DFT results

[LAK on r2SCAN geometries] amorphous InZnO_x (In/Zn = 5/1), O atom (bonded to 3 In; 3.71 Å from the defect) at interstitial H (charge -1; as a hydroxyl; nearest metals In at 2.4 Å, In at 2.6 Å, In at 2.6 Å, In at 2.9 Å and In at 3.0 Å) (remark: such values missed their lab check; a learned potential made the glass; it may ionize in a larger cell; metals trap two of the electrons, and in HSE06 such forms are almost never as stable as charge +1; includes a lasting rearrangement of the glass): quadrupole coupling C_Q of ¹⁷O = 5.08 MHz
[HSE06 on r2SCAN geometries] reduced-density amorphous InGaZnO4 (ρ = 4.75 g cm⁻³), O atom (bonded to 1 In and 2 Ga; 3.80 Å from the defect) at interstitial H (charge +1; as a hydroxyl; nearest metals Zn at 2.4 Å, Zn at 2.4 Å, Ga at 2.7 Å, In at 2.9 Å and Zn at 3.4 Å) (remark: such values missed their lab check; a learned potential made the glass): quadrupole coupling C_Q of ¹⁷O = 4.69 MHz
[HSE06 on r2SCAN geometries] amorphous InZnO_x (In/Zn = 1/3), O atom (bonded to 1 In and 3 Zn; 3.24 Å from the defect) at an O vacancy (charge 0; the missing O was bonded to 1 In and 3 Zn; nearest metals Zn at 1.8 Å, Zn at 1.8 Å, Zn at 1.8 Å, In at 2.2 Å and Zn at 3.1 Å) (remark: such values missed their lab check; a learned potential made the glass; includes a lasting rearrangement of the glass): quadrupole coupling C_Q of ¹⁷O = 1.76 MHz
[HSE06 on r2SCAN geometries] In2O3 with an amorphous structure, O atom (bonded to 4 In; 3.71 Å from the defect) at interstitial H (charge -1; as a hydroxyl; nearest metals In at 2.6 Å, In at 2.7 Å, In at 3.0 Å, In at 3.2 Å and In at 3.2 Å) (remark: such values missed their lab check; a learned potential made the glass; it may ionize in a larger cell; metals trap two of the electrons, and in HSE06 such forms are almost never as stable as charge +1; includes a lasting rearrangement of the glass): quadrupole coupling C_Q of ¹⁷O = 3.77 MHz
[HSE06 on r2SCAN geometries] amorphous In-Ga-Zn oxide (In:Ga:Zn = 4:2:3), O atom (bonded to 2 In, 1 Ga and 1 Zn; 3.88 Å from the defect) at an O vacancy holding one H (charge -1; as H on metal; the missing O was bonded to 3 In; nearest metals In at 1.4 Å, In at 2.1 Å, In at 2.3 Å, Zn at 2.9 Å and Zn at 3.3 Å) (remark: such values missed their lab check; a learned potential made the glass; it may ionize in a larger cell; metals trap two of the electrons, and in HSE06 such forms are almost never as stable as charge +1): quadrupole coupling C_Q of ¹⁷O = -3.29 MHz
[HSE06 on r2SCAN geometries] amorphous oxide with a metal composition of In:Ga:Zn = 1:2:1, O atom (bonded to 3 In and 1 Zn; 3.17 Å from the defect) at an O vacancy holding one H (charge -1; as H on metal; the missing O was bonded to 3 In and 1 Ga; nearest metals Ga at 2.3 Å, In at 2.3 Å, In at 2.4 Å, In at 2.5 Å and Zn at 3.1 Å) (remark: such values missed their lab check; a learned potential made the glass; it may ionize in a larger cell; metals trap two of the electrons, and in HSE06 such forms are almost never as stable as charge +1; includes a lasting rearrangement of the glass; the sign means little, as η is near 1): quadrupole coupling C_Q of ¹⁷O = 2.46 MHz
[HSE06 on r2SCAN geometries] amorphous oxide with a metal composition of In:Ga:Zn = 2:1:2, O atom (bonded to 2 In and 1 Zn; 2.67 Å from the defect) at an O vacancy (charge +2; the missing O was bonded to 1 In, 1 Ga and 1 Zn; nearest metals Zn at 2.3 Å, Ga at 2.7 Å, In at 3.0 Å, In at 3.1 Å and Ga at 3.4 Å) (remark: such values missed their lab check; a learned potential made the glass): quadrupole coupling C_Q of ¹⁷O = 5.73 MHz
[r2SCAN] amorphous InZnO_x (In/Zn = 1/2), O atom (bonded to 4 Zn at 1.91 to 2.13 Å), defect-free, quenched sample 2 (remark: such values missed their lab check; a learned potential made the glass): quadrupole coupling C_Q of ¹⁷O = 3.24 MHz, field-gradient asymmetry η = 0.42
[r2SCAN] amorphous oxide with a metal composition of In:Ga:Zn = 1:3:2, O atom (bonded to 1 In and 2 Zn at 1.90 to 2.06 Å), defect-free, quenched sample 7 (remark: such values missed their lab check; a learned potential made the glass): quadrupole coupling C_Q of ¹⁷O = 4.78 MHz, field-gradient asymmetry η = 0.66
[r2SCAN] amorphous oxide with a metal composition of In:Ga:Zn = 3:1:1, O atom (bonded to 4 In at 2.14 to 2.31 Å), defect-free, quenched sample 2 (remark: such values missed their lab check; a learned potential made the glass): quadrupole coupling C_Q of ¹⁷O = 1.65 MHz, field-gradient asymmetry η = 0.38
[r2SCAN with semicore states] amorphous oxide with a metal composition of In:Ga:Zn = 2:1:1, O atom (bonded to 4 In at 2.14 to 2.55 Å), defect-free, quenched sample 4 (remark: such values missed their lab check; a learned potential made the glass): quadrupole coupling C_Q of ¹⁷O = 2.77 MHz
[HSE06 on r2SCAN geometries] amorphous oxide with a metal composition of In:Ga:Zn = 1:3:6, O atom (bonded to 1 Ga and 3 Zn; 3.23 Å from the defect) at an O vacancy (charge +2; the missing O was bonded to 1 Ga and 3 Zn; nearest metals Zn at 2.2 Å, Ga at 2.5 Å, Zn at 2.6 Å, Zn at 2.7 Å and Zn at 3.4 Å) (remark: such values missed their lab check; a learned potential made the glass): quadrupole coupling C_Q of ¹⁷O = -3.49 MHz
[r2SCAN] amorphous oxide with a metal composition of In:Ga:Zn = 3:1:2, O atom (bonded to 3 In and 1 Ga at 1.99 to 2.36 Å), defect-free, quenched sample 6 (remark: such values missed their lab check; a learned potential made the glass): quadrupole coupling C_Q of ¹⁷O = -3.32 MHz, field-gradient asymmetry η = 0.73